First-principles data

[DFT-PBE] FeSi-type RhSn, (001) facet, film 5.1 angstroms in thickness (remark: doubtful: it includes the strain energy of another functional's geometry): surface energy per unit area = 0.9 J/m2
[PBE0] rhombohedral potassium yttrium tetrafluoride (R-3m), (11-20) facet, film 6.0 angstroms in thickness: computed bandgap energy = 8.9 eV
[DFT-PBEsol] rhombohedral ScTiH4 (R-3m), neutral vacancy on the Ti sublattice (V_{Ti}), 24-site supercell, all Δμ = 0 relative to the elemental phases: energy of formation = 3.1 eV
[PET-OMAD-S (machine-learned potential)] orthorhombic MoReS2Te2 (Imm2), As replacing Te (As_{Te}) (next to 2 Mo and 1 Re), sublattice concentration 1/8: substitution energy E_sub = 0.7 eV
[DFT-PBEsol] monoclinic NiAgCu2 (P21/m) (remark: without LO-TO splitting): highest optical phonon frequency at Γ = 287 cm⁻¹
[PBE0@PBE] trigonal InGaAlP3 (P3m1), (11-20) facet, film 8.0 angstroms in thickness: VBM depth below vacuum = 6.3 eV
[DFT-PBE] cubic CaMg3O4 (Pm-3m): volume = 11 Å³ per atom
[SCAN] In2AlPAs2 (Imm2), (010) surface, 6.2 Å film: computed minimum direct band gap = 1.204 eV
[DFT-PBEsol] rhombohedral GaAlO3 (R3c), Ge replacing Al (Ge_{Al}), sublattice concentration 1/8: cell length a = 4.928 Å, cell parameter along the c axis = 13.28 Å, ⟨d_NN⟩ (dopant site, 6-fold coordination) = 2.023 Å, per-atom volume change ΔV/V_0 = 2.190 %
[DFT (LDA)] Bi2Se3 (Pnma): computed bandgap energy = 0.8 eV [lab value: Bi2Se3 (rhombohedral, R-3m): band gap = 0.3 eV (single crystal)]
[DFT (LDA)] InGaAsSb (R3m), neutral Sb-on-Ga antisite, 52-atom cell: average displacement of first-nearest-neighbor atoms away from the defect site = 0.228 Å, maximum host-atom displacement = 0.326 Å
[DFT-PBE] ZrTiO4 (P2/c), neutral Zr vacancy, 36-atom cell, from the pure elements (remark: doubtful: it includes the strain energy of another functional's geometry): energy of formation = 14.7 eV